Computed values

Sr₂MgAu [P4/mmm], (110) slab, 13.4 Å slab by r2SCAN+SOC => electron work function 2.60 eV